Calculated properties

[Boltzmann equation in r²SCAN+U] ferrous pseudobrookite (FeTi2O5): wave-like tunneling fraction of the lattice thermal conductivity at room temperature from the Boltzmann transport equation with r2SCAN+U = 8.00 %, mean relative phonon linewidth at room temperature (BTE, r2SCAN+U) = 3.10 %
[Boltzmann equation in r²SCAN+U] orthorhombic Gd2TiO5: wave-like tunneling fraction of the lattice thermal conductivity at room temperature from the Boltzmann transport equation with r2SCAN+U = 7.79 %, mean relative phonon linewidth at room temperature (BTE, r2SCAN+U) = 2.15 %
[Boltzmann equation in r²SCAN+U] HoVO3 (Pnma): wave-like tunneling fraction of the lattice thermal conductivity at room temperature from the Boltzmann transport equation with r2SCAN+U = 6.61 %, mean relative phonon linewidth at room temperature (r2SCAN+U) = 1.9 %
[Boltzmann equation in r²SCAN+U] BaCr2O4 (No. 59): wave-like tunneling fraction of the lattice thermal conductivity at room temperature from the Boltzmann transport equation with r2SCAN+U = 2.59 %, mean relative phonon linewidth at room temperature (BTE, r2SCAN+U) = 0.78 %
[Boltzmann equation in r²SCAN+U] stoiberite (Cu5V2O10): wave-like tunneling fraction of the lattice thermal conductivity at room temperature from the Boltzmann transport equation with r2SCAN+U = 48.65 %, mean relative phonon linewidth at room temperature (r2SCAN+U) = 3.8 %
[Boltzmann equation in r²SCAN+U] NaMn3(CO3)4 (No. 155): wave-like tunneling fraction of the lattice thermal conductivity at room temperature from the Boltzmann transport equation with r2SCAN+U = 39.97 %, mean relative phonon linewidth at room temperature (BTE, r2SCAN+U) = 5.89 %
[Boltzmann equation in r²SCAN+U] ScV2O6 (No. 8): wave-like tunneling fraction of the lattice thermal conductivity at room temperature from the Boltzmann transport equation with r2SCAN+U = 16.00 %, mean relative phonon linewidth at room temperature (BTE, r2SCAN+U) = 4.14 %
[Boltzmann equation in r²SCAN+U] triclinic CuWO4: wave-like tunneling fraction of the lattice thermal conductivity at room temperature from the Boltzmann transport equation with r2SCAN+U = 4.65 %, mean relative phonon linewidth at room temperature (BTE, r2SCAN+U) = 1.73 %